{"compound": "Bi2OS2", "space_group": "P4/nmm", "system": "(001) biaxial strain, ε = -0.75%", "method": "r²SCAN+D3(BJ)", "volume [Å³/atom]": 21.5}
{"compound": "Ba3HfZr2As6", "space_group": "C2/m", "system": "in the Ba3HfZr2P6 lattice", "method": "r²SCAN", "density of states within about 0.4 eV of the Fermi level [states/eV per atom]": 0.165, "shear modulus (Hill average) [GPa]": 47.41, "Young's modulus (Hill average) [GPa]": 121.4, "Poisson's ratio (Hill average)": 0.280, "longitudinal speed of sound in a polycrystal [km/s]": 4.776, "transverse speed of sound in a polycrystal [km/s]": 2.639}